Calculated properties

At the r2SCAN level, the 193Ir Mössbauer spectrum of NbFeIrAl in F-43m shows an Ir isomer shift relative to Ir metal of 1.18 mm/s.
At the r2SCAN level, Ir2RhSc4 in No. 166 shows a dNN(Sc–Ir) of 2.74 angstrom and a dNN(Sc–Rh) of 2.79 angstrom.
At the r2SCAN level, the 193Ir Mössbauer spectrum of LaNiIrSn2 in P4/nmm shows an Ir isomer shift relative to Ir metal of -0.73 mm/s.
At the r2SCAN+rVV10 shifted to the HSE06 gap level, Cr2MnK2Se6 in No. 12 shows a refractive index in the long-wavelength limit of 3.14, an ion-clamped dielectric constant of 9.88, an optical constant n at 589 nm of 3.09, a zero-frequency electronic birefringence Δn(0) of 0.668, a Δn at 589 nm of 0.484 and a direct absorption edge (α = 1 μm⁻¹) of 0.83 eV.
At the r2SCAN+rVV10 level, Bi2TlMg2Rb in No. 99 shows an electron effective mass m* of 0.37 m₀.
At the r2SCAN level, MgNiIrIn in F-43m shows an elastic shear modulus of 49.2 GPa, a Young's modulus of elasticity of 132 GPa, a Poisson's ratio of 0.35, a volumetric mass density of 10.6 g cm⁻³, a bulk modulus under hydrostatic loading of 144 GPa and a universal elastic anisotropy index of 4.1.
At the r2SCAN level, Sn2PdIrSc2Li2 in No. 115 shows a L* value of 73, a CIELAB a* of -2, a b* of 0.00 and a CIELAB chroma C* of 2.
According to r2SCAN, AuCuCa4N2 in No. 38 has a plasma frequency of 1.44 eV, a Fermi-surface rms average of vF of 4.19 ×10⁵ m/s, a figure of merit ρ0λ of 113 ×10⁻¹⁶ Ω m², a minimum plasma frequency of 0.14 eV, a max. plasma freq. of 1.79 eV and a product of resistivity and electron mean free path along the most favourable axis of 68.0 ×10⁻¹⁶ Ω m².
At the r2SCAN+rVV10 level, ZrLaAs in No. 129 (remark: metallic, and in good metals electrons carry most of the heat) shows an electronic thermal conductivity at room temperature from the Wiedemann–Franz law (r2SCAN) of 14 W/(m·K), a bulk modulus divided by modulus of rigidity of 1.78, a longitudinal acoustic velocity of 4.53 km s⁻¹, a sound velocity vT (shear mode) of 2.56 km s⁻¹, a Debye sound velocity vD of 2.85 km s⁻¹, a θD of 291 K and a minimum lattice thermal conductivity κ_min of 0.63 W/(m·K).
According to r2SCAN, ZrTa2N in P4/nmm has a Re εr at 633 nm wavelength of -6.9 and an absorptive part ε2 of the complex permittivity for 633 nm light of 15.
According to HSE06, NpHgSr2S5 in No. 36 has a calculated smallest direct band-gap energy Eg,dir of 2.19 eV.
According to r2SCAN, GaPtSc2 in No. 11 has an ε2 at 3 eV excluding the intraband (Drude) term of 10 and an ε2 at 5 eV excluding the intraband (Drude) term of 10.
According to r2SCAN, the 99Ru Mössbauer spectrum of SnRu6Sc5 in No. 65 has a mean IS (vs. metallic Ru) of -0.28 mm/s.
According to r2SCAN, UNiPb2S5 in No. 36 has a dNN(Ni–S) of 2.27 angstrom, a dNN(U–S) of 2.66 angstrom and a dNN(Pb–S) of 2.86 angstrom.
At the r2SCAN level, Sn2Nb3TiB2 in No. 156 shows a plasma frequency of 4.05 eV, a Fermi-surface rms average of vF of 4.58 ×10⁵ m/s, a figure of merit ρ0λ of 15.8 ×10⁻¹⁶ Ω m², a minimum plasma frequency of 3.23 eV, a max. plasma freq. of 4.41 eV and a product of resistivity and electron mean free path along the most favourable axis of 13.3 ×10⁻¹⁶ Ω m².
According to r2SCAN+rVV10, CuKCs4Sb2 in No. 166 has a Cs 5p electron count per atom (filled states) of 6.0, an occupied Cs 5p band center relative to the valence band maximum of -9.87 eV, a K 3p electron count per atom (filled states) of 6.0, an occupied K 3p band center relative to the valence band maximum of -16.26 eV, a Cu 3d electron count per atom (filled states) of 9.8 and an occupied Cu 3d band center relative to the valence band maximum of -1.96 eV.